Computed values

- Y8Ag2Ga, (100) film, about 8 Å thick (on the ordered crystal's own axes), with Li for the outermost Ag: mBEEF work function Φ 2.95 eV
- MnCu2Zn6(010) slab (C2/m), 7.6-Å-thick slab: HSE12 (remark: not the ground state) work function Φ 4.25 eV
- MoIr3(0001) slab (P63/mmc), 8.7-Å-thick slab: r²SCAN+SOC work function Φ 5.37 eV
- Rh2CoSe6, thin (100)-oriented layer, ca. 9 Å thick, in the ordered crystal's own setting: rMS-RPBEl work function Φ 4.80 eV
- BaPdAs(11-20) slab (P-6m2), 4.3-Å-thick slab: PBEsol work function Φ 3.53 eV
- ZrS2, substitutional Cl impurity at the S site (ClS) in a sheet, 1 in every 24 substituted: PBEsol (remark: doubtful) work function Φ 5.22 eV
- YHf2Rh3(110) slab (P4/mmm), 9.1-Å-thick slab: r²SCAN work function Φ 3.86 eV
- MgAgCu2 (I4/mmm), (100) surface, 9.6 Å film: HSE06 (remark: doubtful: the k-mesh, or the interpolation on it, may be too coarse) work function Φ 3.79 eV
- Zr3PtN(110) slab (Cmcm), 6.4-Å-thick slab: HSE06 work function Φ 3.31 eV
- ZrAu2(110) slab (I4/mmm), 12.5-Å-thick slab: optB86b-vdW work function Φ 4.57 eV
- Sc5RhAu4(110) slab (P4/mmm), 7.0-Å-thick slab: LDA work function Φ 3.41 eV
- TaIr4Al5 (P4/mmm), (110) surface, 8.3 Å film: HSE06 work function Φ 4.88 eV
- Pt3Te8(0001) slab (R-3), 7.2-Å-thick slab: rVV10 work function Φ 4.77 eV
- Ta5Co (C2/m), (100) surface, 19.2 Å film: HSE12s work function Φ 4.05 eV
- IrNi2(001) slab (I4/mmm), 15.4-Å-thick slab: OFR2 work function Φ 4.81 eV
- Mn2Rh3Ge, thin (010)-oriented layer, thickness t ≈ 13 Å (ordered-cell indices), Fe substitution at the outermost Mn sites: r²SCAN work function Φ 4.75 eV